Simulation summary

We ran r2SCAN+rVV10 on Zr8Fe3Ge (space group No. 89) and found that its density of states within about 0.4 eV of the Fermi level is 1.101 states/eV per atom, its spin polarisation near the Fermi level is -9.85 % and its largest spin moment on one atom is 2.293 μB.
When Nb10PbSi (space group C2/m) is calculated with HSE06, the density of states within about 0.4 eV of the Fermi level is 0.600 states/eV per atom.
When ordered Sn0.5Si0.5C2 (space group No. 1) is calculated with PBEsol (remark: doubtful: the cells may differ in a second way, such as a distortion that only some of them made, so their differences needn't come from the stated change), the density of states within about 0.4 eV of the Fermi level is 0.158 states/eV per atom.
We ran HSE06 on Mg6IrRh2Cu3 (space group C2/m) (at 6 GPa) and found that its density of states within about 0.4 eV of the Fermi level is 0.258 states/eV per atom.
When TaNb2Hg6In3 (space group No. 65) is calculated with r²SCAN, the density of states within about 0.4 eV of the Fermi level is 0.521 states/eV per atom.
We ran r2SCAN+D3(BJ)-ATM on Sn3Si2Ge2C3 (space group No. 8) and found that its density of states within about 0.4 eV of the Fermi level is 0.168 states/eV per atom.
When Sc6IrRu3Tl2 (space group I4mm) is calculated with r²SCAN, the density of states within about 0.4 eV of the Fermi level is 0.383 states/eV per atom, the highest zone-centre vibration of the computed cell is 321.9 cm⁻¹ and the energy of mixing from Sc3Ru2Tl and Sc3Ir2Tl in the P4/mmm structure is -14.09 meV/atom.
We ran OFR2 on AgCuAl4 (space group No. 124) and found that its density of states within about 0.4 eV of the Fermi level is 0.316 states/eV per atom.
We ran PBEsol on Ga7NAs6 (space group No. 160) (on the lattice of In7NAs6) and found that its density of states within about 0.4 eV of the Fermi level is 0.124 states/eV per atom.
When ordered In0.75Al0.25P0.5Sb0.5 (space group No. 6) is calculated with BEEF-vdW, the density of states within about 0.4 eV of the Fermi level is 0.033 states/eV per atom.
When NiGaGe (space group No. 129) is calculated with HSE06, the density of states within about 0.4 eV of the Fermi level is 0.258 states/eV per atom.
When Sr2LaFeRu2O9 (space group No. 164) is calculated with vdW-DF-C09, the density of states within about 0.4 eV of the Fermi level is 0.390 states/eV per atom, the spin polarisation near the Fermi level is 2.08 % and the largest spin moment on one atom is 3.653 μB.
We ran r²SCAN on NiPtCu8 (space group No. 83) and found that its density of states within about 0.4 eV of the Fermi level is 0.436 states/eV per atom, its highest zone-centre vibration of the computed cell is 250.0 cm⁻¹ and its energy of mixing from PtCu4 and NiCu4 in the I4/m structure is 4.615 meV/atom.
We ran HSE06 on Ti3C2Ge (space group No. 194) (+1.6% biaxial strain in the (0001) plane, other dimensions held) and found that its density of states within about 0.4 eV of the Fermi level is 0.265 states/eV per atom.
When MgNiSc2 (space group No. 123) is calculated with BEEF-vdW, the density of states within about 0.4 eV of the Fermi level is 0.843 states/eV per atom.
We ran PBEsol on Ti2CoAl2 (space group No. 107) and found that its density of states within about 0.4 eV of the Fermi level is 0.817 states/eV per atom.
When ordered Sc3Al0.5Ga0.5Si2 (space group No. 12) (+0.8% biaxial strain in the (001) plane) is calculated with r²SCAN, the density of states within about 0.4 eV of the Fermi level is 0.514 states/eV per atom, the energy relative to the unstrained cell is 1.874 meV/atom and the mean in-plane stress, positive in tension is 1.948 GPa.
When NiPt5Cu4Ga2 (space group No. 12) is calculated with HSEsol, the density of states within about 0.4 eV of the Fermi level is 0.268 states/eV per atom and the energy of mixing from Ni3Cu2Ga and Pt3Cu2Ga in the Cmmm structure is -5.395 meV/atom.
When molybdenum monoarsenide (space group No. 187) is calculated with SCAN+rVV10, the density of states within about 0.4 eV of the Fermi level is 0.413 states/eV per atom.
When In4Ga2N5As (space group No. 156) is calculated with PBEsol, the density of states within about 0.4 eV of the Fermi level is 0.147 states/eV per atom, the shear modulus (Hill average) is 36.10 GPa, the Young's modulus (Hill average) is 98.25 GPa, the elastic constant C11 is 180.0 GPa, the elastic constant C12 is 84.50 GPa and the elastic constant C13 is 78.22 GPa.
When ordered Pd2Si0.25Ge0.75 (space group No. 107) is calculated with PBEsol, the density of states within about 0.4 eV of the Fermi level is 0.204 states/eV per atom, the shear modulus (Hill average) is 45.98 GPa, the Young's modulus (Hill average) is 126.9 GPa, the highest zone-centre vibration of the computed cell is 392.3 cm⁻¹, the energy of mixing from Pd2Si and Pd2Ge in the P4/nmm structure is 1.928 meV/atom and the Poisson's ratio (Hill average) is 0.380.
When MgHfAsP (space group P2/m) is calculated with PBEsol, the density of states within about 0.4 eV of the Fermi level is 0.194 states/eV per atom, the shear modulus (Hill average) is 49.07 GPa, the Young's modulus (Hill average) is 124.5 GPa, the highest zone-centre vibration of the computed cell is 299.9 cm⁻¹, the energy of mixing from MgHfAs2 and MgHfP2 in the R-3m structure is 10.32 meV/atom and the Poisson's ratio (Hill average) is 0.269.
When NiPtPd8Bi2 (space group No. 12) (at 1.5 GPa) is calculated with LDA, the density of states within about 0.4 eV of the Fermi level is 0.902 states/eV per atom.
We ran PBEsol+SOC on Ti2CoNi3Al6 (space group No. 107) and found that its density of states within about 0.4 eV of the Fermi level is 0.643 states/eV per atom.